{"compound": "amorphous In-Ga-Zn oxide (In:Ga:Zn = 1:3:6)", "system": "Zn atom (with a share of the trapped electrons; neighbours O at 1.97, 2.03 and 2.12 Å; nearest metal Zn at 2.53 Å; 1.76 Å from the defect) at an O vacancy holding one H (charge -1; as H on metal; the missing O was bonded to 1 In, 1 Ga and 2 Zn; nearest metals Zn at 1.6 Å, Zn at 1.8 Å, Ga at 2.2 Å, In at 2.3 Å and Zn at 2.6 Å)", "method": "LAK ΔSCF on r²SCAN geometries", "remark": "not checked against measurements; a learned potential made the glass; it may ionize in a larger cell; metals trap two of the electrons, and in HSE06 such forms are almost never as stable as charge +1; without the cell's charged background, about 0.2 eV higher per unit of positive charge", "core-level Zn 2p binding-energy shift (relative to its element's mean in the defect-free film) [eV]": -0.32}
{"compound": "Si(100)-2×1 saturated with one NH₂ and one H per dimer (NH₂ groups aligned on one side of the row)", "system": "band of the Si-N stretch of NH2 bonded to Hf and Si (one mode per cell) at the reacting site after the step N-H* + Hf(NEtMe)4 → N-Hf(NEtMe)3* + HNEtMe, 1.2 nm² supercell", "method": "r²SCAN+rVV10", "remark": "the product may have lower forms", "harmonic wavenumber [cm-1]": 716, "harmonic wavenumber with D in place of H [cm-1]": 703}
{"compound": "O-centered Al₂O dangling bond near the monolayer MoS₂–amorphous Al₂O₃ interface after H addition", "system": "within non-crystalline Al₂O₃, 1.2 Å from interface no. 1", "method": "HISS", "remark": "one site in one model; includes a wider rearrangement of the stack; a lower structure may be missing; not checked against measurements", "binding energy (positive if bound) relative to a free H atom (charge 0 before and after) [eV]": 5.64}
{"compound": "a-Ga-Zn-O (cation ratio Ga:Zn = 1:2)", "system": "O atom (bonded to 4 Zn; 2.73 Å from the defect) at an O vacancy holding two H (charge +2; as one H on metal and a hydroxyl; the missing O was bonded to 4 Zn; nearest metals Zn at 1.8 Å, Zn at 1.9 Å, Zn at 2.1 Å, Zn at 2.4 Å and Zn at 3.4 Å)", "method": "r2SCAN meta-GGA", "remark": "not checked against measurements; a learned potential made the glass; without the cell's charged background, about 0.2 eV higher per unit of positive charge; with the core hole its sign may differ", "initial-state O 1s binding-energy shift (relative to its element's mean in the defect-free film) [eV]": 0.45, "initial-state O 1s binding-energy shift (relative to the same atom without the defect) [eV]": 0.19}
{"compound": "the reaction Ir(MeCp)(chd)* → Ir(cyclo[CH2CHCHCHCHCH])(MeCp)* + H* on Ir(211) precovered with 5.5 H per nm²", "system": "1.82 nm² cell, chd: 1,3-cyclohexadiene", "method": "rev-vdW-DF2", "remark": "this method missed its lab check on clean surfaces' barriers", "energy of the transition state relative to the gas-phase reactant [eV]": -3.07}
{"compound": "Zn–O cleavage by H₃PO₄(aq) in Zn(OH)(H₂O)₂–OIn(OH)₂(H₂O) (In, Ga, Zn or Sn oxide model cluster, e.g. for IGZO or ITO)", "system": "3 additional explicit waters, etchant concentration 1 mol L⁻¹, via initial coordination of the entering ligand to the metal, not the lowest route located", "method": "PBE0-D3(BJ)/SMD//B3LYP-D4", "remark": "this method missed its lab check; the metal has fewer neighbors than in many solids, so may react far more easily than its film; the metal may hold too few waters; ωB97M-V's barriers on metals are below measured ones; forms with a further bridge, which can be much lower, were left out", "Gibbs energy barrier at 25 °C (largest rise from the reactants or any minimum reached first) [kJ/mol]": 28.2}
{"compound": "tetragonal P4mm PbZr₀.₅Ti₀.₅O₃(001) ferroelectric capacitor with Pd(001) electrodes under short-circuit boundary conditions", "system": "16 cation planes thick, ending in (Zr,Ti)O2 below and PbO above, ordered alloy, fcc Pd strained to fit the film, single domain, at the bottom electrode", "method": "TASK on r²SCAN+rVV10 geometries", "remark": "the same calculation in r2SCAN+rVV10 missed its lab check; sensitive to the k-mesh; sensitive to spin; an interface reacted; includes any change in the interface's bonding", "change in the electron barrier on polarization switching (pointing away from the electrode minus toward it) [eV]": 1.47}
{"compound": "gallium arsenide", "system": "molybdenum substitutional on gallium (Mo_Ga), μ_tot(q = +1) = 2 μB, μ_tot(q = 0) = 1 μB", "method": "r²SCAN + one-dimensional multiphonon theory with HSE06 coupling", "remark": "the spin is unsure; other routes probably dominate; such values missed their lab check badly, and real capture can be far faster", "direct multiphonon capture cross-section at 300 K (electron capture at charge +1) [cm²]": 1.2e-22}
{"compound": "amorphous oxide with a metal composition of In:Ga:Zn = 2:3:1", "system": "O atom (bonded to 2 Ga and 1 Zn; to 3 Ga without the defect; 2.34 Å from the defect) at an O vacancy (charge +2; the missing O was bonded to 2 In, 1 Ga and 1 Zn; nearest metals In at 2.0 Å, Zn at 2.0 Å, In at 2.4 Å, Ga at 2.6 Å and Ga at 3.6 Å)", "method": "r2SCAN meta-GGA", "remark": "not checked against measurements; a learned potential made the glass; without the cell's charged background, about 0.2 eV higher per unit of positive charge; with the core hole its sign may differ", "initial-state O 1s binding-energy shift (relative to its element's mean in the defect-free film) [eV]": 0.43, "initial-state O 1s binding-energy shift (relative to the same atom without the defect) [eV]": 0.23}
{"compound": "one fluorine atom introduced into the amorphous Ta₇₅Si₂₅ structure", "system": "neglecting quantum-mechanical tunneling, mean for the set of cells", "method": "r²SCAN + harmonic transition-state theory", "remark": "not checked against measurements; a most stable site has a host atom moved to another place, and a lower one may have been missed; for H in metallic glasses such barriers are mostly above the measured ones; a learned potential made the glass; may be off by several orders of magnitude", "log10 of the diffusivity in m²/s (25 °C)": -34.5, "log10 of the diffusivity in m²/s (100 °C)": -28.9, "log10 of the diffusivity in m²/s (400 °C)": -19.0}
{"compound": "hydrogen interstitial (H_i) in a-In-Ga-Zn-O with In:Ga:Zn = 1:1:2", "system": "structure 4, 162 atoms per cell", "method": "HSE06 (relaxed in HSE06) + transition-state theory with r²SCAN prefactors", "remark": "a learned potential made the glass; the activation energy is too high, to judge by measurements", "log10 of the defect's diffusivity in cm²/s (at 400 °C, Fermi level at the conduction band minimum, with trapping at charge -1)": -12.3}
{"compound": "initially bare W(100), after adsorbing 15.0 F per nm²", "system": "removal of one surface atom as W(g), 0.80 nm² cell", "method": "RPBE//r²SCAN+rVV10", "remark": "not checked against measurements; an upper bound; r2SCAN+rVV10's magnetism here may be an artefact", "removal energy (at the easiest site found, with any ligands taken from the surface) [eV]": 9.56}
{"compound": "amorphous In-Ga-Zn oxide (In:Ga:Zn = 2:1:3)", "system": "O atom (bonded to 1 In and 2 Ga; 2.88 Å from the defect) at an O vacancy holding one H (charge +1; as H on metal; the missing O was bonded to 1 Ga and 3 Zn; nearest metals Zn at 1.8 Å, Zn at 2.0 Å, Zn at 2.3 Å, Ga at 2.9 Å and Zn at 3.4 Å)", "method": "r2SCAN meta-GGA", "remark": "such values missed their lab check; a learned potential made the glass", "quadrupole coupling C_Q of ¹⁷O [MHz]": 5.52, "field-gradient asymmetry η": 0.42}
{"compound": "periodic bulk crystal of ScF₃", "space_group": "Pm-3m", "system": "etch reaction ScF3(s) + 2 THF(g) → ScF3(THF)2(g)", "method": "r²SCAN+rVV10", "overall reaction energy per atom removed [eV]": 1.21}
{"compound": "LaF3(0001)", "system": "ligand transfer F* + CCl4 → Cl* + CFCl3, which hands Cl to a top La atom (originally bonded to 9 F), 1.33 nm² cell", "method": "HSE06-D3(BJ)//r²SCAN+rVV10", "remark": "not checked against measurements; other bonds change too", "reaction energy (from the separated reactants to the separated products) [eV]": -0.48, "reaction energy (from the separated reactants to the adsorbed products, before desorption) [eV]": -0.97, "desorption energy of the gaseous product [eV]": 0.49}
{"compound": "a-In-Zn-O (cation ratio In:Zn = 5:1)", "system": "In atom (bonded to 5 O; 3.49 Å from the defect) at two interstitial H from a split H2 (charge 0; as one H on metal and a hydroxyl; the metals nearest to either H are In at 1.8 Å, Zn at 2.3 Å, In at 2.6 Å, In at 2.8 Å and In at 3.2 Å)", "method": "r2SCAN meta-GGA", "remark": "such values missed their lab check, which had only other elements; a learned potential made the glass", "quadrupole coupling C_Q of ¹¹⁵In [MHz]": 185, "field-gradient asymmetry η": 0.53}